Simulation summary

Compound & Symmetry & Theory & Result \\
\hline
PtTl$_{2}$S$_{3}$ & P2$_{1}$/m & r2SCAN meta-GGA & calculated E$_{gap}$ 0.51 eV \\
Zn$_{2}$MgGd & Fm$\bar{3}$m & r2SCAN meta-GGA & largest atomic magnetic moment 7.15 μ_B; magnetisation μ$_{0M}$ 0.00 T; magnitude of the spin polarization at the Fermi level 0.0 %; energy by which FM order is favored over the best competing order -34 meV per magnetic atom \\